Calculated properties

When an O atom (bonded to 2 Si at 1.62 Å with an angle of 171°; 2.2 Å from the defect's centre; 2.0 Å into the amorphous SiO2 from the interface) at an O vacancy (charge 0; 1.4 Å into the amorphous SiO2 from the interface) in a stack of Si(001) with an overlayer of SiO2 (model 2) is calculated with PBEsol ΔSCF on HSE06 geometries (remark: atoms' shifts narrowly missed their lab check; one small model of the interface), the ΔBE(O 1s) vs. the interior mean of defect-free amorphous SiO2 is -0.43 eV, the ΔE_init(O 1s) relative to the mean binding energy inside defect-free a-SiO2 is 0.11 eV and the final-state contribution to the O 1s core-level shift relative to the mean line inside defect-free amorphous SiO2 is -0.54 eV.
When an O atom (bonded to 2 Al at 1.74 to 1.75 Å with an angle of 107°; 3.7 Å from the defect's centre; 5.4 Å into the amorphous Al2O3 from the interface) at interstitial H (charge -1; 5.4 Å into the amorphous Al2O3 from the interface) in a stack of amorphous Al2O3 on amorphous SiO2 is calculated with HSE06 ΔSCF (remark: atoms' shifts narrowly missed their lab check; one small model of the interface; includes a wider rearrangement of the stack; atoms move off their sites), the O 1s core-level shift (CLS) referenced to the same atom in the defect-free cell is -0.25 eV.
When an O atom (bonded to 2 Si at 1.63 to 1.67 Å with an angle of 117°; 1.2 Å into the amorphous SiO2 from the interface) in a stack of interface model of monoclinic HfO2(001) on a-SiO2 is calculated with HSE06 ΔSCF (remark: atoms' shifts narrowly missed their lab check; one small model of the interface; includes this model's interface dipole), the O 1s core-electron binding energy (CEBE) minus its mean inside the monoclinic HfO2 is 1.30 eV.
We ran HSE06 ΔSCF on r2SCAN geometries on the O atom (of those within 4 Å) whose 1s level changes most at an O vacancy (charge +2) in amorphous In-Ga-Zn oxide (In:Ga:Zn = 1:3:6) (remark: not checked against measurements; a learned potential made the glass; without the cell's charged background, about 0.2 eV higher per unit of positive charge; some sites aren't minima in HSE06; some sites include a lasting rearrangement of the glass) and found that its mean O 1s core-level binding-energy shift over 17 sites (relative to the O mean in the defect-free film) is 0.17 eV, its lowest of 17 site-resolved oxygen 1s binding-energy shifts, with the oxygen mean in the defect-free film taken as zero is -0.92 eV, its shift in O 1s core-electron binding energy (ΔCEBE) from the O average of the film without defects, maximum of 17 sites is 0.90 eV, its O 1s core-level binding energy shift relative to the O average in the defect-free film, averaged over the 3 sites bonded to 2 Ga and 1 Zn is 0.25 eV, its O 1s core-level shift (CLS) averaged over the 3 sites with 1 In, 1 Ga and 1 Zn as bonded neighbours, referenced to the mean O binding energy in the defect-free film is 0.08 eV and its O 1s core-level shift (CLS) averaged over the 4 sites with 1 In, 1 Ga and 2 Zn as bonded neighbours, referenced to the mean O binding energy in the defect-free film is 0.42 eV.
We ran PBEsol ΔSCF on r2SCAN geometries on an O atom (bonded to 4 Al at 1.79 to 2.13 Å; 3.4 Å into the amorphous Al2O3 from the electrode's outer plane) in a stack of amorphous Al2O3 layer between (110)-oriented molybdenum electrodes with an additional 6.2 oxygen atoms per square nanometre (remark: atoms' shifts narrowly missed their lab check; one small model of the interface; the stack has a lower, rebuilt form; the shift's zero is unsure by a few tenths of an eV) and found that its ΔEB(O 1s) relative to the a-Al2O3 average taken 3–5.5 Å from the metal electrode is 0.30 eV, its initial-state part of the O 1s XPS chemical shift, measured from the mean peak position 3–5.5 Å away from the metal in the amorphous Al2O3 is 0.47 eV and its O 1s final-state shift vs. the mean BE in a-Al2O3 at 3–5.5 Å from the metal is -0.17 eV.
When an O atom (bonded to O, and to Ti of the surface; accepting an H bond from O; one of 2 alike) of intact adsorbed O3 on TiN(111) with a complete O monolayer at the would-be N positions and 1/3 ML of H bound to O (surface coverage 1.08 nm⁻²) is calculated with r2SCAN ΔSCF on r2SCAN+rVV10 geometries (remark: not checked against measurements; an idealized termination; at best metastable, as a reacted form is lower; a bond of the surface opens), the O 1s binding energy plus the adsorbate-free surface's work function, minus the same level's binding energy for O bonded to O in gas-phase O3 is -6.91 eV, the O 1s core-level shift in the initial-state approximation (referenced to O bonded to O in gas-phase O3, with the pre-adsorption work function added) is -2.42 eV and the O 1s binding-energy shift due to final-state effects (relative to O bonded to O in O3 gas, with the adsorbate-free surface's work function added) is -4.49 eV.
When an O atom (neighbours Ga at 1.85 Å (which has 4 O), Zn at 1.99 Å (4 O), In at 2.07 Å (4 O); 2.1 Å from the defect) at an O vacancy (charge +2; the missing O was bonded to 2 In and 1 Zn; nearest metals In at 2.5 Å, In at 2.5 Å, Zn at 2.6 Å, Ga at 2.7 Å and Ga at 3.4 Å) in In-Ga-Zn oxide (amorphous, 2:1:1 metal atomic ratio) is calculated with r2SCAN ΔSCF (remark: not checked against measurements; a learned potential made the glass; without the cell's charged background, about 0.2 eV higher per unit of positive charge), the O 1s chemical shift in binding energy, referenced to the average of all O sites in the defect-free film is 0.65 eV.
When an O atom (neighbours Ga at 1.81 Å (which has 4 O), Ga at 1.87 Å (6 O), Ga at 1.93 Å (5 O)) in amorphous indium-gallium oxide (1:2 In:Ga) (sample 2, generated by quenching, no defect introduced) is calculated with HSE06 ΔSCF on r2SCAN geometries (remark: not checked against measurements; a learned potential made the glass), the O 1s chemical shift in binding energy, referenced to the average of all O sites in the defect-free film is 0.23 eV.
We ran HSE06 ΔSCF on r2SCAN geometries on the Al_Zn–N_O complex in ZnO (zinc(II) oxide) (charge 0, atom: O with 1 Al at 1.81 Å and 3 Zn at 2.01 to 2.05 Å, 1.8 Å from the defect) (remark: such values missed their lab check) and found that its ΔEB(O 1s) relative to the perfect crystal is 0.55 eV.
When an O atom (bonded to S) of intact adsorbed MeSO3H on uncovered (111) face of copper (surface coverage 1.14 nm⁻²) is calculated with RPBE ΔSCF on r2SCAN+rVV10 geometries (remark: not checked against measurements), the core-level O 1s binding-energy shift (relative to O bonded to S in gaseous MeSO3H, after adding the adsorbate-free surface's work function) is -1.53 eV.
We ran r2SCAN ΔSCF on the point defect Zn_Ti in rutile titania (P4_2/mnm, #136) (charge 0, atom: O with 1 O at 1.48 Å and 2 Ti at 1.98 to 2.13 Å, 2.9 Å from the defect) (remark: such values missed their lab check) and found that its ΔEB(O 1s) relative to the perfect crystal is 2.30 eV, its O 1s BE shift due to initial-state effects, relative to the perfect lattice is 1.97 eV and its core-hole screening component of the oxygen 1s XPS chemical shift vs. the defect-free crystal is 0.33 eV.
When an O atom (in C2H7HfO3Zn; bonded to H and Hf; accepting an H bond from O) of the adsorbed product of the step Hf-O-H* + ZnEt2 → Hf-O-ZnEt* + C2H6 (earlier: HfCl4 binds at O-H and loses Cl as HCl, then H2O replaces the grafted group's Cl with OH, releasing HCl (three times)) on low-cristobalite SiO2 (101) facet terminated by single silanols at 4.9/nm² (surface coverage 0.61 nm⁻²) is calculated with HSE06 ΔSCF on r2SCAN+rVV10 geometries (remark: not checked against measurements; the product may have lower forms), the ΔBE(O 1s) vs. gas-phase H2O (reference O bonded to 2 H) is -2.19 eV.